Formula, Space group, System, Theory, Remark, Maximum zone-center phonon frequency (no LO-TO splitting) [cm^-1]
ordered In0.75Al0.25As, Pmm2, -, PBEsol, without LO-TO splitting, 339
LuBrI2, P21/m, biaxially strained by -1.5% in the (010) plane, r2SCAN+D3(BJ), without LO-TO splitting, 164
Ir2SnPb3, Pn-3m, -, PET-OMAD-S+D3(BJ) (machine-learned potential), without LO-TO splitting, 151
In2BC2, I4/mmm, -, PET-OMat-S (machine-learned potential), without LO-TO splitting, 1447
TaAsS, P21/c, -, PBEsol, without LO-TO splitting, 373
Sb2Al3As5, I-4m2, at p = 3 GPa, GAM, without LO-TO splitting, 374
BaB2GeO6, R-3, +1.5% uniaxial strain along [0001], r2SCAN, without LO-TO splitting, 1239
ordered InP0.25Sb0.75, P3m1, -, PET-OMat-S (machine-learned potential), without LO-TO splitting, 275